Simulation summary

A P-on-Ga substitution in GaN was studied in HSE06, where its minimum P–N interatomic distance in charge state +2 equals 1.70 Å and its off-center displacement of P (charge state +2) equals 0.01 Å.
Within r2SCAN, a P interstitial defect in AlN is found to have a minimum P–N interatomic distance in charge state +5 of 1.65 Å, a minimum P–N interatomic distance in charge state +3 of 1.73 Å, a minimum P–N interatomic distance in charge state +1 of 1.72 Å, a minimum P–N interatomic distance in charge state 0 of 1.65 Å and a minimum P–N interatomic distance in charge state -1 of 1.72 Å.
Within DD-RSH-CAM, a P-on-N substitution in sinoite (Si2ON2) is found to have a minimum P–N interatomic distance in charge state +2 of 1.94 Å, an off-center displacement of P (charge state +2) of 1.39 Å, a minimum P–Si interatomic distance in charge state +1 of 2.12 Å, an off-center displacement of P (charge state +1) of 0.57 Å, a minimum P–Si interatomic distance in charge state 0 of 2.11 Å and an off-center displacement of P (charge state 0) of 0.93 Å.
A P-on-Al substitution in ordered In0.125Al0.875N [Cm] (ordered alloy, Wyckoff position 2a, coordinated by 4 N at an average distance of 1.91 Å) was studied in DD-RSH-CAM, where its minimum P–N interatomic distance in charge state +2 equals 1.68 Å, its off-center displacement of P (charge state +2) equals 0.01 Å, its minimum P–N interatomic distance in charge state 0 equals 1.77 Å and its off-center displacement of P (charge state 0) equals 0.15 Å.
Within r2SCAN, a P-on-B substitution in Al7BN8 [Cm] (chemically ordered alloy) is found to have a minimum P–N interatomic distance in charge state +2 of 1.68 Å, an off-center displacement of P (charge state +2) of 0.04 Å, a minimum P–N interatomic distance in charge state 0 of 1.75 Å, an off-center displacement of P (charge state 0) of 0.04 Å, a minimum P–N interatomic distance in charge state -2 of 1.81 Å and an off-center displacement of P (charge state -2) of 0.51 Å.
P on N's site in YAl3N4 [Cm] (an ordered alloy, on the 2a site with 4 Al neighbours at a mean 2.02 Å) was studied in DD-RSH-CAM (remark: this charge state isn't settled), where its minimum P–N interatomic distance in charge state +3 equals 1.66 Å, its off-center displacement of P (charge state +3) equals 0.28 Å, its minimum P–N interatomic distance in charge state +2 equals 1.74 Å, its off-center displacement of P (charge state +2) equals 0.19 Å, its minimum P–Al interatomic distance in charge state 0 equals 2.34 Å and its off-center displacement of P (charge state 0) equals 0.10 Å.
Within r2SCAN, a P-on-Si substitution in β-Si3N4 is found to have a minimum P–N interatomic distance in charge state -1 of 1.72 Å, an off-center displacement of P (charge state -1) of 1.38 Å, a minimum P–N interatomic distance in charge state -3 of 1.78 Å and an off-center displacement of P (charge state -3) of 1.79 Å.
A P-on-N substitution in ordered Ga0.125Al0.875N [Cm] (ordered alloy, lattice site 2a, coordination shell Al ×3, Ga ×1 at avg. 1.91 Å) was studied in HSE06, where its minimum P–N interatomic distance in charge state +6 equals 1.71 Å, its off-center displacement of P (charge state +6) equals 1.64 Å, its minimum P–Al interatomic distance in charge state +1 equals 2.21 Å, its off-center displacement of P (charge state +1) equals 0.00 Å, its minimum P–Al interatomic distance in charge state 0 equals 2.18 Å and its off-center displacement of P (charge state 0) equals 0.04 Å.